Calculated properties

- MgCdHg3S5 in R3m: DFT-PBEsol (remark: without LO-TO splitting) highest phonon wavenumber at q = 0 (without LO–TO splitting) 352 cm-1
- SrCdO₂ in R-3m: PET-OMAD-S (machine-learned potential) volume 15 Å³ per atom
- Sc₂InAl₂N₅ in R3m: GW (G0W0 from r2SCAN) calculated electronic band gap 2.0 eV
- Zr₂HfN in Immm: PET-MAD-S 1.6 (machine-learned potential) ΔEf -1.0 eV/atom
- Zn₄STe₃ in P3m1: r2SCAN+D3(BJ) ΔEf -0.6 eV/atom
- HfTiGe2O8 in I-4, at 2 GPa: DFT (LDA) volume 10 Å³ per atom
- AlGaN2 in R3m: DFT-HSE06 calculated electronic band gap 3.9 eV
- CdZn₃S₂Se₂ in Pm: rSCAN (remark: doubtful: it includes the strain energy of another functional's geometry) ΔEf -0.9 eV/atom
- MgBeZn₂Te₄ in R3m, -2.4% biaxial strain in the (10-10) plane, other dimensions held: DFT-PBEsol lowest ω_opt(Γ) (< 0 if imaginary) 26.78 cm-1
- SnSi₂ in Imma: MACE-MPA-0 (machine-learned potential) volume 25 Å³ per atom
- ThCr2Si2-type SrCo₂Si₂ in I4/mmm, +1% biaxial strain in the (001) plane: r2SCAN+rVV10 volume 16 Å³ per atom
- LaSiAl in P6₃/mmc, on the lattice of LaGaAl: DFT-PBEsol mean distance to the closest neighbouring atom 2.779 Å, avg. NN distance at the Si site (3 neighbors) 2.505 Å
- SrZn₂Ag₃ in P6/mmm: optB88-vdW (remark: doubtful: it includes the strain energy of another functional's geometry) ΔEf -0.2 eV/atom
- YPt₂Zn in P4/mmm: DFT-HSE06 calculated electronic band gap 0.0 eV
- Hg2InAlBr4 in Cm: DFT-PBEsol speed of sound (shear waves, polycrystal) 0.914 km/s, Debye temperature ΘD from the average sound velocity 95.55 K
- Si3CO8 in C2: DFT-PBEsol average electron effective mass 0.52 m_0
- Sn₄AsSbBr₂ in P2/m: DFT-HSE06 ΔEf -0.2 eV/atom
- Zn3AsI3 in Pm: DFT-PBEsol static relative permittivity 10
- Zr₂Ni₂GeSi in P4mm: DFT-PBEsol density of states within about 0.2 eV of the Fermi energy 0.552 states/eV per atom, Hill-averaged shear modulus GH 90.17 GPa, VRH Young's modulus 228.7 GPa, C11 259.7 GPa, C12 98.33 GPa, C13 116.8 GPa
- W₂CrS₄Se₂ in P3m1: DFT-HSE06 calculated lowest direct bandgap 1.192 eV, hole effective mass mh* harmonically averaged over directions 0.925 m_0
- Pb₄Mg₂S₃Se₃ in C2/m, on the lattice of Pb4Cd2S3Se3: MACE-MPA-0 (machine-learned potential) lowest ω_opt(Γ) (< 0 if imaginary) -108.9 cm-1
- Nb₄W₂Mo₃ in P-3m1: DFT-r2SCAN electron-phonon resistivity at 300 K 5 μΩ·cm
- LaCoAl in C2/m: vdW-DF2 (remark: doubtful: it includes the strain energy of another functional's geometry) ΔEf -0.3 eV/atom
- Hf3PtS3Se5 in P3m1, +2% biaxial strain in the (0001) plane, other dimensions held: DFT-HSE06 calculated lowest direct bandgap 1.631 eV